compound & symmetry & theory & pressure derivative of the band gap [meV/GPa] & calculated V(dE_g/dV) [eV] & calculated slope of the minimum direct gap vs. ln(V/V$_0$) [eV] & modulus of hydrostatic compression [GPa] \\
\hline
MgAu$_2$S$_4$O$_{16}$ & Fdd2 & r2SCAN & 13.7 & -0.54 & -0.54 & 39.5 \\
GaSiO$_3$ & P-31m & r2SCAN & 73.7 & -11.2 & -11.2 & 153 \\